Crystal & Symmetry & System & Method & Remark & Result \\
\hline
C20H17ClN2O4 & P1 & at 1.5 GPa & DFT-LDA & doubtful & hole mass (harmonic mean over directions) 2.787 m_e \\
C$_{2}$Cl$_{3}$N & P2$_{1}$/c & at 1.5 GPa & HISS+SOC & - & theoretical smallest direct gap 6.548 eV; hole mass (harmonic mean over directions) 2.880 m_e \\
Ta$_{4}$NbGa$_{3}$ & I4/mmm & - & HSE & - & theoretical band gap 0.0 eV \\
Ru$_{2}$Cu$_{7}$Al$_{3}$ & I$\bar{4}$m2 & +1% biaxial strain in the (001) plane & r²SCAN & - & density of states within about 0.4 eV of the Fermi level 0.382 states/eV per atom; spin polarisation near the Fermi level -11.44 %; largest spin moment on one atom 0.686 μB; energy relative to the unstrained cell 0.539 meV/atom; mean in-plane stress, positive in tension 0.763 GPa \\
Sc$_{3}$CuO & Cmcm & -1% uniaxial strain along [100] & GGA-PBEsol & - & density of states within about 0.2 eV of the Fermi level 0.864 states/eV per atom; energy relative to the unstrained cell 0.790 meV/atom; uniaxial stress, positive in tension -1.508 GPa \\
Ca$_{2}$ZnO$_{3}$ & P$\bar{3}$m1 & - & PBEsol+D3(BJ) & - & elastic constant C13 90.87 GPa; elastic constant C33 247.8 GPa; elastic constant C44 79.20 GPa; Poisson's ratio (Hill average) 0.292; longitudinal speed of sound in a polycrystal 7.310 km/s; transverse speed of sound in a polycrystal 3.961 km/s \\
LaMnOTe2 & C2/m & - & PBEsol+SOC & - & density of states within about 0.2 eV of the Fermi level 0.309 states/eV per atom; largest spin moment on one atom 3.996 μB; largest orbital moment on one atom, in size 0.071 μB \\
FeCo2Pt5 & Imma & - & r²SCAN & - & formation energy -0.2 eV/atom \\
Tl$_{2}$HgSnS$_{4}$ & C2 & on the lattice of Cs2HgSnS4 & GGA-PBEsol & - & hole mass (harmonic mean over directions) 1.072 m_e \\
CrN & P6$_{3}$/mmc & -2% uniaxial strain along [1-100] & GGA-PBEsol & - & density of states within about 0.2 eV of the Fermi level 0.650 states/eV per atom; energy relative to the unstrained cell 5.990 meV/atom; uniaxial stress, positive in tension -12.47 GPa \\
MgTiO$_{3}$ & I4/m & - & GGA-PBEsol & doubtful & electron effective mass 6.48 m_e \\
Pb$_{4}$GaTaO$_{8}$ & Cmmm & on the lattice of Ba4GaTaO8 & r²SCAN & - & median energy of the optical transitions 5.712 eV \\